compound, symmetry, theory, result
Cu2CdSnTeS3, "Cm, #8", Boltzmann equation in r²SCAN, "off-diagonal fraction κ_OD/κ_L at room temperature (BTE, r2SCAN) 2.18 %; lattice thermal conductivity anisotropy κ_max/κ_min at room temperature (r2SCAN) 1.2; lattice thermal conductivity along the least conductive direction at room temperature (r2SCAN) 3.94 W/(m·K); mean relative phonon linewidth at room temperature (r2SCAN) 2.8 %; Tr(κ_L)/3 at room temperature from DFT (r2SCAN) and the Boltzmann transport equation 4.46 W/(m·K)"
Zn4TeSe3, "P-43m, #215", "an optimally tuned hybrid (PBE-based, with a spin-orbit correction)", calculated difference between the minimum direct gap and the fundamental gap with the optimally tuned hybrid functional 0.00 eV
CsErZnTe3, Cmcm, r²SCAN, bulk elastic modulus 21 GPa
Fe5AlSi4, P4/mmm, r²SCAN, current spin polarization (I_maj − I_min)/(I_maj + I_min) 0.00 %; minimum plasma frequency over all directions 3.20 eV; maximum plasma frequency over all directions 4.38 eV; resistivity × mean free path (ρλ) 19.1 10⁻¹⁶ Ω m²; minimum ρλ over the transport axes 16.3 10⁻¹⁶ Ω m²; product of bulk resistivity and mean free path along the least favourable axis 29.7 10⁻¹⁶ Ω m²